DFT results

r2SCAN + spin-orbit coupling run on Ca3Ti2O7 (Cmc21, No. 36) finished: valence spin splitting = 0.00 meV, conduction spin splitting = 3 meV
r2SCAN + spin-orbit coupling run on C6H8N2O2 (P21/c, No. 14) finished: valence spin splitting = 0.00 meV, valence spin splitting coefficient α = 0.00 eV Å, conduction spin splitting = 0.00 meV, conduction spin splitting coefficient α = 0.00 eV Å
r2SCAN + spin-orbit coupling run on Tl2TeI4Cl2 (C2/m, No. 12) finished: valence spin splitting = 0.00 meV, valence spin splitting coefficient α = 0.00 eV Å, conduction spin splitting = 0.00 meV, conduction spin splitting coefficient α = 0.00 eV Å
r2SCAN + spin-orbit coupling run on Rb2NbO2F3 (Pnma, No. 62) finished: valence spin splitting = 0.00 meV, valence spin splitting coefficient α = 0.00 eV Å, conduction spin splitting = 0.00 meV, conduction spin splitting coefficient α = 0.00 eV Å
r2SCAN + spin-orbit coupling run on NaLaRhH5 (P4/nmm) finished: valence spin splitting = 0.00 meV, valence spin splitting coefficient α = 0.00 eV Å, conduction spin splitting = 0.00 meV, conduction spin splitting coefficient α = 0.00 eV Å
r2SCAN + spin-orbit coupling run on RbKSn2As2 (P3m1) finished: valence spin splitting = 56 meV, conduction spin splitting = 10 meV, conduction spin splitting coefficient α = 0.63 eV Å
r2SCAN + spin-orbit coupling run on Ba3Sr3Mo2N8 (P212121, No. 19) finished: valence spin splitting = 4 meV, conduction spin splitting = 3 meV
r2SCAN + spin-orbit coupling run on damaraite (Pb3O2(OH)Cl) finished: valence spin splitting = 9 meV, conduction spin splitting = 7 meV, conduction spin splitting coefficient α = 0.19 eV Å
r2SCAN + spin-orbit coupling run on SrAlSb2 (C2/c) finished: valence spin splitting = 0.00 meV, valence spin splitting coefficient α = 0.00 eV Å, conduction spin splitting = 0.00 meV, conduction spin splitting coefficient α = 0.00 eV Å
r2SCAN + spin-orbit coupling run on Ca11Al14O32 (C2, No. 5) finished: valence spin splitting = 0.00 meV, conduction spin splitting = 0.00 meV
r2SCAN + spin-orbit coupling run on Sb3SeBr7 (P3m1, No. 156) finished: valence spin splitting = 41 meV, conduction spin splitting = 10 meV, conduction spin splitting coefficient α = 0.27 eV Å
r2SCAN + spin-orbit coupling run on CaC8O4F4·4H2O (P21/m) finished: valence spin splitting = 0.00 meV, valence spin splitting coefficient α = 0.00 eV Å, conduction spin splitting = 0.00 meV, conduction spin splitting coefficient α = 0.00 eV Å